Simulation summary

[PBE] rhombohedral YAlO3 [#167]: lowest optical phonon at the zone centre (negative if imaginary) = 18.25 cm⁻¹
[rigid-ion Morse (force field)] orthorhombic TiSiO4 [#65]: lowest optical phonon at the zone centre (negative if imaginary) = 38.31 cm⁻¹
[PET-OMat-S (machine-learned potential)] TaS2, sheet, +0.75% biaxial strain in its plane: lowest optical phonon at the zone centre (negative if imaginary) = 194.2 cm⁻¹
[PBE] trigonal SrSi2 [#164]: lowest optical phonon at the zone centre (negative if imaginary) = 146.8 cm⁻¹
[AM05+U] sulvanite Cu3NbS4 [#215], +2% uniaxial strain parallel to [001]: lowest optical phonon at the zone centre (negative if imaginary) = 91.26 cm⁻¹
[LDA] Bi [P4/nmm], at 1.5 GPa (remark: doubtful): lowest optical phonon at the zone centre (negative if imaginary) = 14.86 cm⁻¹
[rigid-ion Morse (force field)] tetragonal ordered Mg0.5Zn0.5O [#115], (100) plane strained biaxially by -1.2%: lowest optical phonon at the zone centre (negative if imaginary) = 194.6 cm⁻¹
[SevenNet-l3i5 (machine-learned potential)] SnGeSiO6 [P2]: lowest optical phonon at the zone centre (negative if imaginary) = -96.87 cm⁻¹